First-principles data

Formula; Space group; Method; Remark; Result; lab value
Ni8PdPt3Ir4O32; No. 25; r2SCAN meta-GGA; the magnetic order is undecided; magnetic moment 0.19 μB/atom; -
LaSiCN; No. 64; HSE06 hybrid DFT; -; mean atomic volume 14.0 Å³/atom; -
Mn3V3O8; No. 12; r2SCAN meta-GGA; -; ΔE_f -2.38 eV atom⁻¹; -
Y2GaSn; No. 11; DFT (PBEsol); -; "mass per unit volume 6.12 g/cc; energy relative to the most stable decomposition products 0 meV/atom; electronic density of states at the Fermi level N(E_F) 0.71 per eV per atom"; -
BaRu2Ga5; No. 12; r2SCAN meta-GGA; -; "shear elastic modulus 33 GPa; elastic modulus 88 GPa"; -
Mg15PdHf16N32(001); No. 119; r2SCAN meta-GGA; -; surface energy 1.29 J/m2; -
Li2ZnZrO4; No. 119; r2SCAN meta-GGA; -; "mass per unit volume 4.91 g/cc; energy relative to the most stable decomposition products 46 meV/atom; energy of cohesion 5.29 eV atom⁻¹"; -
Co3B; No. 140; r2SCAN meta-GGA; -; "mass per unit volume 8.32 g/cc; energy relative to the most stable decomposition products 77 meV/atom; energy of cohesion 5.16 eV atom⁻¹; electronic density of states at the Fermi level N(E_F) 0.84 per eV per atom"; Co3B (orthorhombic, Pnma): density = 8.13 g/cm³
K3NbTeS3; Pm; r2SCAN+rVV10; -; "mass per unit volume 2.88 g/cc; energy relative to the most stable decomposition products 40 meV/atom; energy of cohesion 3.97 eV atom⁻¹"; -
W2Co2BC; No. 26; a learned potential, on a structure that the potential relaxed and DFT didn't; -; "MLIP-relaxed volume (no DFT relaxation) 9.90 Å³/atom; E_f (MLIP energy and geometry, not DFT-relaxed) -0.097 eV atom⁻¹; ΔE_MLIP vs. competing phases (MLIP-relaxed, not DFT-relaxed) 156 meV/atom"; -
Cu4TiTe4; No. 215; r2SCANh; -; ΔE_f -0.40 eV atom⁻¹; -
ordered Na0.875Li0.125; No. 123; r2SCAN meta-GGA; -; magnetic moment 0.00 μB/atom; -
Ta2OsAu; P4/nmm; r2SCAN meta-GGA; -; bulk modulus B_0 225 GPa; -
Ca3SiO; P63/mmc; r2SCAN+rVV10; -; magnetic moment 0.00 μB/atom; -
wolframite-type ScTaO4(010); No. 13; r2SCAN meta-GGA; -; "ionization energy (IE) calculated with a semilocal XC functional 7.43 eV; χ (semilocal DFT) 2.77 eV"; -
TiMn2Co4Sb3; No. 137; r2SCAN meta-GGA; -; "mass per unit volume 8.23 g/cc; energy relative to the most stable decomposition products 47 meV/atom; energy of cohesion 4.04 eV atom⁻¹; electronic density of states at the Fermi level N(E_F) 0.43 per eV per atom"; -